Simulation summary

reaction Ru(MeCp)2* → Ru(cyclo[C(CH2)CHCHCHCH])(MeCp)* + H* on Ru(0001) precovered with 7.5 CO per nm², lateral cell area: 1.59 nm² by r2SCAN+rVV10//rev-vdW-DF2 (remark: the same calculation in rev-vdW-DF2 missed its lab check on clean surfaces' barriers) -> activation energy from the adsorbed reactant 0.36 eV, ΔETS relative to the clean surface (gas-phase reference for both) -0.42 eV
reaction Rh(MeCp)(chd)* → Rh(cyclo[CH2CHCHCHCHCH])(MeCp)* + H* on Rh(211) precovered with 7.9 NH per nm², 1.78 nm² cell, chd: 1,3-cyclohexadiene by RPBE//rev-vdW-DF2 (remark: the barrier may be too low, as DFT didn't follow the whole path; the reactant is unbound in this method, so this means little) -> activation energy from the adsorbed reactant 4.39 eV
the reaction MoH2Cp2* → MoH2(cyclo[CCHCHCHCH])(Cp)* + H* on Mo(110) precovered with 4.6 H per nm², 1.75 nm² cell by RPBE//rev-vdW-DF2 (remark: an adsorbate's ring lies on the surface, and has nearly left its metal) -> activation energy from the adsorbed reactant 0.99 eV